formula & space group & case & method & remark & result \\
\hline
ZnAu2Ga & P63/mmc & at 10 GPa & DFT-HSE06 & - & near-Fermi-level density of states (DOS, window half-width ≈ 0.2 eV) 0.153 states/eV per atom \\
Ba2SrSn3O9 & Cmmm & - & rigid-ion Morse (force field) & without LO-TO splitting & highest Γ-point phonon frequency 758 cm⁻¹ \\
NaBaHgBi & F-43m, #216 & +1.5% biaxial strain parallel to (111), zero out-of-plane strain & DFT-r2SCAN & doubtful & effective mass of electrons 0.20 m0 \\
Co$_{2}$Pt$_{5}$Ni$_{3}$Si$_{5}$ & R3m, #160 & - & PET-OMat-S (machine-learned potential) & - & atomic volume 14.6 Å³ per atom \\
CIN & Pmmn & - & rev-vdW-DF2 & - & effective mass of electrons 1.39 m0 \\
CsICl$_{6}$ & R-3, #148 & (0001) plane strained biaxially by -3% & PBEsol+D3(BJ) & - & effective mass of electrons 1.08 m0 \\
InFe5S8 & C2/m & - & DFT-PBEsol & - & magnetization M 0.13 Bohr magnetons per atom \\
CoAu$_{5}$Ga$_{2}$Bi$_{2}$ & P3m1, #156 & - & PET-OMat-S (machine-learned potential) & - & atomic volume 21.9 Å³ per atom \\
Ge$_{3}$Bi$_{2}$Te$_{6}$ & R3m, #160 & under an applied pressure of 2 GPa & DFT (LDA) & - & near-Fermi-level density of states (DOS, window half-width ≈ 0.4 eV) 0.259 states/eV per atom \\
titanium diselenide & P4$_{2}$/mnm, #136 & - & PBEsol+DMFT & - & maximum long-time d-shell magnetic moment in the paramagnetic phase 0.036 μ_B; max. instantaneous d moment 1.498 μ_B; quasiparticle mass renormalisation 1.109 \\
CsCuF6 & R-3 & - & PET-MAD-S 1.6 (machine-learned potential) & - & heat of formation -1.66 eV per atom \\
MgCd$_{2}$Zn$_{6}$ & C2/m, #12 & - & SevenNet-0 (machine-learned potential) & - & atomic volume 18.0 Å³ per atom \\
AlBiO$_{3}$ & C2/m, #12 & (001) plane strained biaxially by -1% & r²SCAN+D3(BJ) & - & effective mass of electrons 0.73 m0 \\
C$_{7}$H$_{6}$N$_{2}$S$_{8}$ & C2, #5 & - & MS-B86bl & doubtful: a missing or small moment may come from starting with too little spin, or none & near-Fermi-level density of states (DOS, window half-width ≈ 0.4 eV) 0.118 states/eV per atom \\
Pb4SnSe3Te2 & R3m & -1.5% biaxial strain in the (11-20) plane & GFN1-xTB (tight binding) & - & atomic volume 26.2 Å³ per atom \\
B$_{2}$SbAs & Cm, #8 & uniaxial strain ε = +2% along [100] & evGW0@r²SCAN & - & computed minimum direct energy gap 1.196 eV \\